DFT results

DFT (PBEsol) gives the (10-10) surface of Ta2MoN3 (P-62m) (13.4 Å film) a surface energy σ of 2.97 J m-2. r2SCAN meta-GGA predicts that orthorhombic W3Ag (Immm, no. 71) has a density of electronic states g(E) within roughly 0.2 eV on either side of the Fermi level of 0.620 states/eV per atom and an average v_F of 4.258 10⁵ m/s. MS1 predicts that BaPbHfZrO6 (F-43m) (remark: doubtful: it includes the strain energy of another functional's geometry) has an E_mix (ref. BaPbHf2O6 and BaPbZr2O6, both Fm-3m) of -0.310 meV per atom. DFT-LDA gives the (001) surface of TiCuSb (I4/mmm) (20.1 Å film) (remark: doubtful: it includes the strain energy of another functional's geometry) a surface energy σ of 1.03 J m-2.